We ran SCAN+rVV10 on a neutral Cd antisite on the P site (Cd_P) (next to 1 Ag, 3 Cd and 3 La) in CdAgLaP2 (space group P3m1) (30-atom simulation cell, with respect to the elemental phases) (remark: doubtful: it includes the strain energy of another functional's geometry) and found that its E_f is 2.86 eV.
We ran BEEF-vdW on the (001) surface of LaGa3 (space group C2/m) (20.8 Å film) and found that its E_vac − E_F is 4.01 eV.
We ran r2SCAN on NiLa3Si3 (space group Imm2) and found that its cell volume per atom is 23.5 Å³/atom.
When a neutral Ta antisite on the Si site (Ta_Si) (next to 1 Nb, 5 Si, 1 Ta and 3 W) in WNbTaSi6 (space group Fmm2) (27 atoms per supercell) is calculated with rev-vdW-DF2, the N(E) within ~0.4 eV of E_F is 0.311 states/eV per atom.
When In on the Tl site (In_Tl) in TlPdY (space group P31m) (sublattice concentration 1/9) is calculated with r2SCAN, the N(E) within ~0.4 eV of E_F is 0.582 states/eV per atom.
We ran HSE06 on Ag on the K site (Ag_K) in RhKRb2F6 (space group Fm-3m) (sublattice concentration 1/4) and found that its cell length a is 8.924 Å, its average distance from the dopant site to its 6 nearest neighbors is 2.468 Å and its relative change in volume per atom is -1.573 %.
When CuSc6TeSe (space group P-6) is calculated with r2SCAN, the formation energy from the elements is -0.77 eV atom⁻¹.
We ran r2SCAN on the (010) surface of Mg5Rh6Te (space group Cmmm) (19.7 Å film) and found that its N(E) within ~0.2 eV of E_F is 0.355 states/eV per atom.
When the (110) face of Rh5ScMg4 (space group P4/mmm) (t_film = 8.8 Å) is calculated with HSE06 (remark: doubtful: it includes the strain energy of another functional's geometry), the surface energy is 1.70 J/m^2.
We ran LDA on a two-dimensional (2D) nanosheet of TeAsCl (remark: doubtful) and found that its conduction band minimum below the vacuum level is 3.93 eV.
We ran HISS on Nb substituting for Sn in CdZnSnSe4 (space group I-4) (1 in 5) and found that its calculated energy of the lowest unoccupied state relative to the highest occupied state is 1.306 eV, its total magnetic moment per cell is 1 μ_B and its maximum site-projected spin moment is 0.706 μ_B.
We ran PBEsol on Lu substituting for Y in MgYCu (space group P-62m) (11.1% Lu) and found that its N(E) within ~0.4 eV of E_F is 0.842 states/eV per atom.
When the (11-20) face of W2VCN2 (space group P-6m2) (t_film = 7.1 Å) is calculated with MACE-MPA-0 (machine-learned potential), the surface energy is 2.44 J/m^2.
When Ni substituting for Pt (site 2 of 2) in Pt3AuZn4 (space group P4/mmm) (1 in 12) is calculated with PBEsol+DMFT, the largest long-lived d-shell local moment in the paramagnetic state is 0.062 μ_B and the largest instantaneous d-shell magnetic moment is 0.913 μ_B.
When Mn2PbBr6 (space group C2/m) is calculated with r2SCAN+D3(BJ), the formation energy from the elements is -1.36 eV atom⁻¹.
When the (11-20) face of SnSc2N (space group P63/mmc) (t_film = 6.5 Å) is calculated with PBEsol, the surface energy is 1.63 J/m^2.